hydroxylated m-HfO2(-111) with terminal and bridging OH coverages of 2.3 and 2.3 nm⁻², surface Hf atom (bonded to 6 O, and to C of the adsorbate; 1.6 Å below the adsorbate-free surface's top heavy atom) beside the adsorbed product of the step Ni(CO)4 → Ni(CO)3* + CO, adsorption density 0.76 nm⁻²
functional: r2SCAN on r2SCAN+rVV10 geometries
remark: the product may have lower forms
ground-state q_Bader(Hf): 2.62 e